Computed values

## wurtzite AlN (P63mc), Mo on Al's site, charge -1, spin 2, about C1 symmetry, nucleus: Mo with 4 N at 2.11 to 2.18 Å, part of the defect and with the most spin
r2SCAN on HSE06 geometries results
remark: not checked against measurements
C$_Q$(⁹⁵Mo): -11.3 MHz

## α-Al$_2$O$_3$, molybdenum substituting for aluminum, charge -1, spin 1, about C3 symmetry, nucleus: Mo with 6 O at 2.10 to 2.12 Å, part of the defect and with the most spin
HSE06 results
remark: not checked against measurements
C$_Q$(⁹⁵Mo): 6.57 MHz
quadrupolar asymmetry parameter η$_Q$: 0.00

## rutile SnO$_2$, molybdenum substituting for tin, charge +1, spin 1/2, about D2h symmetry, nucleus: Mo with 6 O at 1.94 to 1.99 Å, part of the defect and with the most spin
DD-PBE0 on HSE06 geometries results
remark: not checked against measurements; the sign means little, as η is near 1
C$_Q$(⁹⁵Mo): -5.14 MHz